Simulation summary

We ran DFT-PBEsol on the (001) surface of rutile-type ZrO2 [P42/mnm] (4.8 Å film) and found that its mean nearest-neighbour distance is 2.002 angstrom, its film thickness (nucleus to nucleus) is 3.096 angstrom and its shortest nearest-neighbor distance is 1.987 angstrom.